Computed values

compound & case & theory & remark & result \\
\hline
adlayer of atomic Cl on Ni-terminated δ-Ni$_2$Si(100) (axes b < a < c) & 1.05 nm² cell & RPBE//rev-vdW-DF2 & not checked against measurements; the surface itself rearranges; a forced packing, past saturation & mean formation energy per adsorbate at 13.4 per nm², against Cl$_2$(g) -0.41 eV \\
a-InGaO (In:Ga = 1:1) & O atom (bonded to 2 In and 2 Ga; 3.50 Å from the defect) at an O vacancy holding one H (charge +1; as H on metal; the missing O was bonded to 3 In and 1 Ga; nearest metals Ga at 1.8 Å, In at 2.3 Å, In at 2.4 Å, Ga at 3.2 Å and In at 3.3 Å) & r²SCAN & such values missed their lab check; a learned potential made the glass & C_Q(¹⁷O) 3.97 MHz; electric field gradient asymmetry parameter 0.22 \\
cyclo[C(CH$_3$)CH$_2$CH$_2$CH$_2$CH$_2$CH]* on Mo(110) & - & rev-vdW-DF2 & this method missed its lab check on binding energies & harmonic Gibbs free energy of adsorption at 10 Pa and 200 °C -0.21 eV; harmonic Gibbs free energy of adsorption at 10 Pa and 300 °C 0.09 eV; harmonic Gibbs free energy of adsorption at 10 Pa and 400 °C 0.38 eV \\
the transition state of the gas-phase protolysis Pt(MeCp)(CH3)3 + N2H4 → Pt(NH2NH)(MeCp)(CH3)2 + CH4 & singlet path & ωB97X-D3(BJ) & - & distance between the Pt and C atoms of the bond being broken 2.32 Å; MBO of the breaking Pt–C bond 0.46; distance between the H and N atoms of the bond being broken 1.31 Å; MBO of the breaking H–N bond 0.35; distance between the Pt and N atoms of the bond being made 2.16 Å; MBO(Pt···N) for the bond being formed 0.74 \\
isolated slab with 6 metal-atom layers built from bulk ferroelectric Pca21 ZrO$_2$ in the (010) orientation & polar axis c, at -1.5% biaxial strain, bare & one-shot HSE06 on r²SCAN+rVV10 orbitals and geometries & not checked against measurements; the k-mesh can miss a band edge & electron affinity E$_{vac}$ − E$_C$ (bulk E$_C$, avg. of both faces) 2.58 eV \\
H interstitial in amorphous In-Ga-Zn-O (In:Ga:Zn = 1:1:4) & mean over sites & HSE06 & a learned potential made the glass; not checked against measurements; the RPA puts such levels lower in energy & position of the (+1/-1) defect level below the bottom of the conduction band (hydride centres only in the -1 state) -0.81 eV \\
polar orthorhombic Hf$_{0.5}$Zr$_{0.5}$O$_2$ (space group 29) with cation-site La at 6.25% and compensating O vacancies on 1.56% of the O sublattice & clamped to the polar phase's (001) plane at -3% biaxial strain, in its own lowest orientation, one quasi-random Hf15Zr15La2O63 cell & r²SCAN & not checked against measurements & smallest pseudocubic lattice constant 4.925 Å; b$_{pc}$ (a$_{pc}$ ≤ b$_{pc}$ ≤ c$_{pc}$) 5.139 Å; largest of the three pseudocubic cell lengths 5.356 Å \\
monocation [Cu(C$_3$H$_4$N$_2$)(H$_2$O)$_2$]⁺ in water solution & distorted T-shaped, singlet, ligand bound by 1 ring N, protonated at ring N; ligand, in any protonation state: imidazole & ωB97M-V/SMD//B3LYP-D4 with no outer waters & - & Wiberg bond index (WBI) for Cu–N(ligand ring) 0.28; lowest Cu–OH2 Wiberg bond index 0.06; greatest Cu–O$_w$ Wiberg index among the water ligands 0.17 \\
gas-phase ion-pair formation e⁻ + SbH2(vinyl) → SbH2⁻ + C2H3⁺ + e⁻ & - & PBE0-D3(BJ)//ωB97X-D3(BJ) & not checked against measurements & minimum energy thermochemically required for the reaction at 0 K 10.08 eV \\
Cl-loss channel forming CBrI$_2$⁻ in DEA to gaseous CClBrI$_2$ & - & ωB97M-V//ωB97X-D3(BJ) & not checked against measurements & minimum energy thermochemically required for the reaction at 0 K 0.54 eV \\
initially bare Si0.5Ge0.5(100), with buckled dimers (p(2×2)), after adsorbing 6.5 Br per nm² & removal of one surface atom as GeBr(g), 1.23 nm² cell & RPBE//r²SCAN+rVV10 & not checked against measurements; an upper bound; one random arrangement of the alloy & removal energy at the easiest site found, with any ligands taken from the surface 3.13 eV \\
reaction Al(hfac)(CH3)2* → Al(hfac)(CH3)* + CH3* on Rh(111) & hfac: hexafluoroacetylacetonate & harmonic transition-state theory on optB88-vdW//rev-vdW-DF2 & the same calculation in rev-vdW-DF2 missed its lab check on barriers; the barrier may be far too high, as the path may not begin at the reactant's lowest pose; the path may not begin at the reactant's pose & common logarithm of the rate constant of the back reaction in s⁻¹ per site, at 300 °C and unit coverages 6.0; log10 of the reactive uptake coefficient per gas-surface collision at T = 300 °C 0.0 \\
aqueous cleavage of the Si-O bond of SiF2-O in the ring SiF2O(SiH2O)3 (a cluster model of SiO2) by water (helped by H3PO4) & 3 further explicit waters, etchant at 1 mol/L, associative path & ωB97M-V/C-PCM//B3LYP-D4 & this method missed its lab check; the change with temperature is unreliable & log10(k$_{Eyring}$/s⁻¹) per bond at 80 °C with 1 mol/L etchant 2.6; log10(k$_{Eyring}$/s⁻¹) per bond at 160 °C with 1 mol/L etchant 2.3 \\
reaction TiBr4* + SiI3* → TiBr3* + SiBrI3* on Si-terminated TiSi(210) (axes b < c < a) & - & RPBE//rev-vdW-DF2 & an adsorbate has partly split; close to its periodic image, so may depend on the cell's size; a lower path, on which other bonds change too, may exist; a much lower path may exist; no saddle was found on the path & barrier along the proposed path, relative to the separately adsorbed reactants 1.67 eV \\
gas-phase dissociative ionization e⁻ + BEtCl → BEt⁺ (rearranged) + Cl + 2 e⁻ & - & B2GP-PLYP-D3(BJ)//ωB97X-D3(BJ) & not checked against measurements & minimum energy thermochemically required for the reaction at 0 K 12.57 eV \\
a-SiO$_2$ (4.1 OH/nm²) & reaction O-H* + HfI4 → O-HfI3* + HI at a full inhibitor layer of trimethoxy(propyl)silane (bound by Si(nPr)(OMe)3 + H* → SiC5H13O2* + CH4O; 2.8 per nm²), 1.45 nm² cell & ωB97M-V//r²SCAN+rVV10 & not checked against measurements; one patch of a glass that a learned potential made; the slab has a lower form & transition-state level, with the zero of energy at the separated reactants 0.79 eV; barrier height measured from the adsorbed state 1.40 eV; transition-state energy difference between the inhibited and uninhibited surfaces (inhibited − uninhibited, each at its best site) 1.62 eV; energy change of reaction from isolated reactants to adsorbed products 0.83 eV; ΔE$_{rxn}$ (separated reactants → separated products) 0.28 eV \\